Simulation summary

Ta₃CAs (space group Cmcm, #63), spin polarization neglected by DFT (r2SCAN) → E_f -0.56 eV/atom
BaPd2Zn2 (space group Fddd), neutral Ba vacancy by r2SCAN+rVV10 → change in net magnetic moment per vacancy 0.00 μ_B
scheelite-type yttrium arsenate by hybrid DFT (HSE06) → computed minimum direct band gap 6.14 eV
ordered CdTe₀.₇₅Se₀.₂₅ (space group Pmm2, #25) by r2SCAN+rVV10 → energy cost of the most favourable interchange of two atoms of different species 2.08 eV
gallium(III) telluride (Ga₂Te₃) (space group Cc, #9), (010) slab by r2SCAN+rVV10 → E_vac − E_CBM (semilocal DFT) 4.04 eV, ionisation energy I at the semilocal level 4.98 eV
K₃OCl(100) surface (space group Pnma, #62) by r2SCAN+rVV10 → surface energy per unit area 0.35 J/m^2
Mn-Fe-Al compound Mn₂FeAl₃ (space group C2/m, #12) by DFT (r2SCAN) → mean atomic volume 13.6 Å³/atom
Sc-Hf-Sn compound ScHfSn (space group P4/nmm, #129) by DFT (r2SCAN) → D_calc 8.12 g/cc, energy relative to competing phases 6 meV/atom, E_coh 5.11 eV/atom, total DOS at the Fermi energy 0.52 per eV per atom